Calculated properties

- gas-phase reaction SiMe3(NEtMe) → SiMe3 + NEtMe: a collision-limit estimate on ωB97M(2)//PBE0-D3(BJ) (remark: not checked against measurements) log10 of an upper bound on the high-pressure rate constant in s⁻¹ (200 °C) -24.5, log10 of an upper bound on the high-pressure rate constant in s⁻¹ (300 °C) -16.8, log10 of an upper bound on the high-pressure rate constant in s⁻¹ (400 °C) -11.4